MgCoF$_6$ (P2$_1$/c, no. 14) / r²SCAN+U / ρ$_{calc}$: 3.56 g/cm^3 / energy relative to competing phases: -17 meV/atom
ThAl2 (Fd-3m) / r2SCAN / ρ$_{calc}$: 7.32 g/cm^3 / energy relative to competing phases: 58 meV/atom / E$_{coh}$: 4.82 eV atom⁻¹ / density of states at the Fermi level: 0.88 per eV per atom [expt.: ThAl2 (AlB2 type, P6/mmm): density 6.84 g/cm³ (powder, experimental density)]
PbCu$_2$O$_4$ (I4$_1$/a, no. 88) / PBE / ρ$_{calc}$: 7.61 g/cm^3 / energy relative to competing phases: 3 meV/atom / E$_{coh}$: 3.89 eV atom⁻¹ / density of states at the Fermi level: 0.43 per eV per atom
mackinawite (FeS) (P4/nmm, no. 129) / r²SCAN+rVV10 / ρ$_{calc}$: 3.97 g/cm^3 / E$_{coh}$: 4.53 eV atom⁻¹ [expt.: density 4.3 g/cm³ (mackinawite, natural mineral, minor Ni, calculated from X-ray cell); FeS (phase not stated): cohesive energy 792 kJ/mol (heats of formation)]